r²SCAN run on GaP (F-43m) with C on 1.56% of the P sites (3.9×10²⁰ cm⁻³), periodic array of neutral dopants, at the undoped r2SCAN lattice, no spin-orbit coupling (remark: not checked against measurements) finished: Ec(L) − E_CBM in the undoped host = 0.184 eV, dopant-induced change in the L-valley offset from the conduction band edge = -0.026 eV, energy of the zone-centre electron valley measured from the conduction-band edge, without doping = 0.486 eV, change from undoped to doped in the band-edge-referenced energy of the conduction valley at k = 0 = -0.041 eV
HSE06 on r²SCAN geometries run on GaP (F-43m) with Sc replacing 3.12% of the Ga atoms (7.7×10²⁰ cm⁻³), neutral dopants arranged periodically, fixed undoped r2SCAN cell, without spin-orbit interaction (remark: not checked against measurements) finished: Ec(L) − E_CBM in the undoped host = 0.240 eV, dopant-induced change in the L-valley offset from the conduction band edge = 0.075 eV, energy of the zone-centre electron valley measured from the conduction-band edge, without doping = 0.508 eV
TASK on r²SCAN geometries run on AlSb (F-43m) with 6.25% of the Al atoms replaced by Si (1.1×10²¹ cm⁻³), ordered doping with neutral centers, lattice parameters constrained to undoped r2SCAN+rVV10 values, excluding spin-orbit coupling (remark: not checked against measurements) finished: Ec(L) − E_CBM in the undoped host = 0.373 eV, energy of the zone-centre electron valley measured from the conduction-band edge, without doping = 0.956 eV